compound	space group	case	theory	remark	result
LiAuS2	C2/m	P substituting for S, 12.5% P	HSE12	-	calculated highest occupied to lowest unoccupied eigenvalue gap 0.000 eV
Rb2PdF2Cl2	Cmmm	neutral Cl interstitial, 28-atom cell	HSE06	-	calculated highest occupied to lowest unoccupied eigenvalue gap 1.348 eV; total magnetization of the cell 1 μB; largest local spin magnetic moment μ_spin 0.290 μB
zircon-type VLuO4	-	lutetium-site tungsten (W_Lu), 25% W substitution	DSH	-	calculated highest occupied to lowest unoccupied eigenvalue gap 2.792 eV; total magnetization of the cell 3 μB; largest local spin magnetic moment μ_spin 1.563 μB
ZnMgO2	#21	neutral vacancy on the magnesium sublattice (V_Mg) (site 2 of 2), periodic cell with 24 atoms	DD-r2SCANH	-	calculated highest occupied to lowest unoccupied eigenvalue gap 2.616 eV; total magnetization of the cell 2 μB; largest local spin magnetic moment μ_spin 0.518 μB
X1-La2SiO5	-	silicon-site niobium (Nb_Si), on 1 of 4 sublattice sites	DSH	-	calculated highest occupied to lowest unoccupied eigenvalue gap 3.309 eV; total magnetization of the cell 1 μB; largest local spin magnetic moment μ_spin 0.363 μB
W2CrS4Se2	P3m1	neutral Se-on-W antisite (site 2 of 2), 36-atom cell	r2SCAN	doubtful: the cells may be in different spin or electronic states, so their differences needn't come from the stated change	calculated highest occupied to lowest unoccupied eigenvalue gap 0.000 eV
HfSe3	#11	selenium-site aluminum (Al_Se) (site 2 of 3), on 1 of 24 sublattice sites	r2SCAN+D3(BJ)	-	calculated highest occupied to lowest unoccupied eigenvalue gap 0.000 eV
stannite-type SnHgCu2S4	-	-	GAM	-	calculated highest occupied to lowest unoccupied eigenvalue gap 0.154 eV
PtSn2S2Se4	#156	sulfur-site arsenic (As_S) (next to 3 Pt), on 1 of 8 sublattice sites	HSE06	-	calculated highest occupied to lowest unoccupied eigenvalue gap 0.000 eV
Al4In2P3Sb3	#156	indium-site zinc (Zn_In) (next to 3 P and 1 Sb), on 1 of 8 sublattice sites	PBEsol	doubtful: the moment doesn't fit the electron count, so bands are partly filled on this k-mesh	calculated highest occupied to lowest unoccupied eigenvalue gap 0.000 eV
Pt2MnSe6	-	2D sheet	sX-LDA	doubtful	calculated highest occupied to lowest unoccupied eigenvalue gap 0.257 eV
α-quartz SiO2	-	silicon-site sodium (Na_Si), on 1 of 9 sublattice sites	r2SCAN0	-	calculated highest occupied to lowest unoccupied eigenvalue gap 3.658 eV; total magnetization of the cell 1 μB; largest local spin magnetic moment μ_spin 0.435 μB